DFT results

compound & space group & system & method & mean transverse strain [%] \\
\hline
AlCuPt2 & P4/mmm & uniaxial strain ∥ [001]: +2.4% & DFT (PBEsol) & -0.863 \\
ordered Ge0.625Si0.375 & P3m1 & uniaxial strain ∥ [11-20]: -0.8% & DFT (PBEsol) & 0.160 \\
Mg2O6SiTi & R3 & uniaxial strain ∥ [0001]: -2.4% & DFT (PBEsol) & 0.430 \\
lanthanum oxyselenide & P-3m1 & uniaxial strain ∥ [0001]: -2% & DFT (PBEsol) & 0.619 \\
AlO3V & R32 & uniaxial strain ∥ [11-20]: +2% & DFT (PBEsol) & -0.628 \\
C40 tantalum digermanide & - & uniaxial strain ∥ [0001]: -1.5% & DFT (PBEsol) & 0.292 \\
ordered GaSe0.5S0.5 & P6_3mc & uniaxial strain ∥ [1-100]: -2% & PBE+D3(BJ) & 0.446 \\
scandium sesquioxide & R3m & uniaxial strain ∥ [1-100]: -1% & DFT (PBEsol) & 0.403 \\
MoS8TiW2 & P3m1 & uniaxial strain ∥ [11-20]: -3% & PBE+D3(BJ) & 0.551 \\
10H-ZnS & P63mc & +1.5% uniaxial strain along [11-20] & DFT (PBEsol) & -0.449 \\
TaNbCN & P3m1 & +2.4% uniaxial strain along [0001] & DFT (r2SCAN) & -0.355 \\
AsBaNi2P & P4mm & uniaxial strain ∥ [110]: +0.8% & DFT (PBE) & -0.299 \\